Simulation summary

O-site N in amorphous In-Zn mixed oxide ([In]:[Zn] = 2:1), in place of an O atom that had three In neighbors at 2.05, 2.11 and 2.13 Å, Fermi level at the bottom of the conduction band, with 1/2 N$_{2}$ and 1/2 O$_{2}$ as references | DD-PBE0 (remark: a learned potential made the glass; not checked against measurements, and a related check on crystals missed; one site in one model) | formation energy of the defect in the +1 charge state 5.42 eV | formation energy of the defect in the -1 charge state 3.86 eV
O vacancy near the interface of an amorphous HfO$_{2}$ layer on a WS$_{2}$ monolayer, molecular O$_{2}$ reference state, Fermi level at E$_{v}$ of the WS$_{2}$ monolayer, site bonded to 4 Hf lying 5.2 Å into amorphous HfO$_{2}$ from interface 1 | HISS (remark: one site in one model; not checked against measurements) | formation energy, charge state +1 4.08 eV | formation energy, charge state 0 6.41 eV
adsorbed CH$_{2}$NCHC(CH$_{2}$)O on Cu(111) | optB88-vdW//rev-vdW-DF2 (remark: the same calculation in rev-vdW-DF2 missed its lab check) | energy of formation from CH$_{4}$(g), NH$_{3}$(g), H$_{2}$O(g) and H$_{2}$(g) 5.74 eV
SiH$_{2}$CH$_{3}$ adsorbate on Mo$_{3}$Si(110), Si-terminated | RPBE//rev-vdW-DF2 (remark: the same calculation in rev-vdW-DF2 missed its lab check) | ΔE$_{form}$ with CH$_{4}$, SiH$_{4}$ and H$_{2}$ gases as the energy reference -0.41 eV